Simulation summary

At the r2SCAN meta-GGA level, KNaSr4Ti4Ta2N12 (space group P4/nmm) shows a volume of 15.0 Å³ per atom.
At the r2SCAN meta-GGA level, NiCr₃Ru₄(BO₃)₈ (space group P1̄) shows a density of 5.07 g/cm³, an energy above competing phases of 33 meV/atom, a cohesive energy of 6.01 eV/atom and a states at Fermi level of 0.20 per eV per atom.
According to r2SCAN meta-GGA, Sc₂ZrCd₂B₄ (space group P3̄m1) has a volume of 14.1 Å³ per atom.
According to HSE06 hybrid DFT, Dy2O3 (space group P42/nmc) (remark: 4f levels left out) has a calculated band gap of 5.02 eV. Experimentally, Dy2O3 (Ia-3) has a band gap of 4.8 eV.